PET-OMat-S (machine-learned potential) predicts that the (11-20) surface plane of ScTlS2 [P63/mmc] (thickness t = 5.6 Å) has a specific surface energy of 0.5 J m⁻². GGA-PBE gives the (010) surface plane of GeSi2N4 [P21/m] (thickness t = 7.4 Å) (remark: doubtful: it includes the strain energy of another functional's geometry) a specific surface energy of 2.4 J m⁻².